Calculated properties

r2SCAN meta-GGA run on wurtzite aluminum nitride, (10-10) face, 8.1 Å thick film finished: ionization energy = 5.79 eV [experimental value: AlN (P63mc): ionisation energy 9.5 eV (air-exposed epitaxial film, unchanged after sputter and anneal, synchrotron ARUPS)]
DFT (PBE) run on AgGaSbCl in No. 160, (11-20) face, 8.7 Å thick film finished: ionization energy = 5.21 eV
HSE06@PBE run on calcium nitride hydride in No. 164, (10-10) face, 12.0 Å thick film finished: ionization energy = 2.75 eV
r2SCAN meta-GGA run on silicon nitride, (0001) thin film, ≈7 Å thick, N → Sb substitution at the outermost N sites finished: ionization energy = 5.43 eV
DFT (PBEsol) run on Ga₃P₂Sb in No. 156, (11-20) face, 8.0 Å thick film finished: ionization energy = 4.95 eV
DFT (PBE) run on NaBiO₂ in No. 11, (001) face, 19.4 Å thick film (remark: doubtful: the cells may differ in a second way, such as a distortion that only some of them made, so their differences needn't come from the stated change) finished: ionization energy = 4.10 eV
rSCAN run on Sb₂SeTe₂ in No. 6, (010) face, 10.5 Å thick film finished: ionization energy = 5.05 eV
PBE0@PBE run on zinc selenide, (10-10) thin film, ≈10 Å thick, Se → O substitution at the outermost Se sites finished: ionization energy = 6.60 eV
DFT (PBE) run on SiGe in No. 44, (010) face, d_slab = 3.9 Å, hydrogen termination finished: ionization energy = 5.00 eV
DFT (PBE) run on HfTiO4, (100) film, about 12 Å thick (on the ordered crystal's own axes) finished: ionization energy = 7.21 eV
DFT (PBEsol) run on cubic diamond (carbon), (111) face, d_slab = 12.3 Å, hydrogen termination finished: ionization energy = 3.55 eV
r2SCAN meta-GGA run on Al3NPSb in Cm, (010) surface, 3.6 Å film finished: ionization energy = 5.78 eV
DFT-LDA run on InGaAl₂N₄ in No. 8, (010) face, 4.8 Å thick film finished: ionization energy = 5.54 eV
r2SCAN+D3(BJ) run on rhombohedral bismuth selenide, two-dimensional structure, layer count 3 finished: ionization energy = 5.80 eV
r2SCAN+D3(BJ) run on MoSSe in No. 164, two-dimensional structure, 1-layer (remark: doubtful) finished: ionization energy = 6.20 eV
PBE+D3(BJ) run on Ga₂TeSe in No. 156, two-dimensional structure, 1-layer (remark: doubtful) finished: ionization energy = 5.41 eV